Task: estimate the HSE result for antisite B on the N sublattice complexed with Mg substituting for B in hexagonal boron nitride (at the measured lattice, charge +2, spin 1/2, about Cs symmetry, nucleus: B with 3 N at 1.43 to 1.54 Å, 2.45 Å from the atom with the most spin) (remark: in a test radical the isotropic part was over 25% off the all-electron value).
Answer: boron-11 hyperfine tensor eigenvalue closest to zero 5.90 MHz, intermediate-magnitude principal value of A(¹¹B) 8.45 MHz, ¹¹B principal hyperfine component Azz (largest in magnitude) 10.5 MHz and core-polarization contribution to the ¹¹B isotropic hyperfine coupling constant -1.06 MHz